Simulation summary

| Compound | System | Functional | Remark | ΔE_seg (bulk Rh substitutional reference, negative = exothermic segregation) [eV] |
|---|---|---|---|---|
| sigma-5 (210)[001] symmetric tilt grain boundary in fcc Rh with Al impurity | solute swapped for a Rh atom 3.7 Å from the plane of the boundary, one per 0.81 nm² of boundary area | r2SCAN | this method missed its lab check | -0.03 |